{"formula": "inverse Heusler Fe2CoSi", "xc": "r2SCAN meta-GGA", "minimum anti-site pair energy [eV]": -0.11}
{"formula": "Na23Ba6Ag", "sg": "Fm-3m, No. 225", "xc": "r2SCAN meta-GGA", "minimum anti-site pair energy [eV]": 0.65}